Calculated properties

Q: What does r2SCAN give for a Ga atom (neighbours O at 1.84, 1.90 and 1.91 Å; H at 1.62 Å; nearest metal Ga at 2.86 Å; 1.62 Å from the defect) at an O vacancy holding one H (charge 0; as H on metal; the missing O was bonded to 2 Ga and 1 Zn; nearest metals Ga at 1.7 Å, Ga at 1.9 Å, Zn at 2.0 Å, Zn at 3.1 Å and Ga at 3.3 Å) in gallium zinc oxide (amorphous, 2 Ga per 1 Zn) (remark: a learned potential made the glass; it may ionize in a larger cell; this form is never the stable one in HSE06)?
A: The s-projected atomic spin population (PAW sphere) is -0.005 electrons, the p contribution to the atom's net spin in its projector augmented-wave (PAW) sphere is 0.002 electrons and the spin-up minus spin-down d occupation in the atom's PAW sphere is 0.011 electrons.

Task: estimate the r2SCAN result for an In atom (neighbours O at 2.07, 2.15, 2.22, 2.22, 2.24 and 2.25 Å; nearest metal Zn at 2.99 Å; 6.53 Å from the defect) at interstitial H (charge 0; as a hydroxyl; nearest metals Ga at 2.4 Å, Zn at 2.6 Å, In at 2.7 Å, Ga at 3.2 Å and Zn at 3.2 Å) in reduced-density amorphous InGaZnO₄ (ρ = 4.75 g cm⁻³) (remark: a learned potential made the glass; it may ionize in a larger cell).
Answer: s-projected atomic spin population (PAW sphere) 0.004 electrons, p contribution to the atom's net spin in its projector augmented-wave (PAW) sphere 0.000 electrons and spin-up minus spin-down d occupation in the atom's PAW sphere 0.000 electrons

Q: What does r2SCAN give for an O atom (neighbours Ga at 1.78 Å (which has 4 O), Ga at 1.82 Å (4 O); 2.51 Å from the defect) at an O vacancy with two H 3.8 and 4.0 Å away (charge +1; as unbonded H and H on metal; the missing O was bonded to 3 Ga; the metals nearest to the vacant site are Ga at 1.7 Å, Ga at 2.1 Å, Ga at 2.5 Å, Ga at 3.0 Å and Ga at 3.4 Å) in gallium zinc oxide (amorphous, 5 Ga per 1 Zn) (remark: a learned potential made the glass; this form is never the stable one in HSE06)?
A: The s-projected atomic spin population (PAW sphere) is 0.002 electrons and the p contribution to the atom's net spin in its projector augmented-wave (PAW) sphere is 0.067 electrons.

Q: What does HSE06 on r2SCAN geometries give for a Ga atom (neighbours O at 1.83, 1.86, 2.00 and 2.19 Å; H at 1.67 Å; nearest metal Ga at 2.96 Å; 1.67 Å from the defect) at an O vacancy holding one H (charge 0; as H on metal; the missing O was bonded to 2 Ga and 1 Zn; nearest metals Zn at 1.7 Å, Ga at 2.1 Å, Ga at 2.1 Å, Ga at 3.4 Å and Zn at 3.4 Å) in gallium zinc oxide (amorphous, 1 Ga per 2 Zn) (remark: a learned potential made the glass; it may ionize in a larger cell; this form is never the stable one in HSE06)?
A: The s-projected atomic spin population (PAW sphere) is 0.020 electrons, the p contribution to the atom's net spin in its projector augmented-wave (PAW) sphere is 0.029 electrons and the spin-up minus spin-down d occupation in the atom's PAW sphere is 0.005 electrons.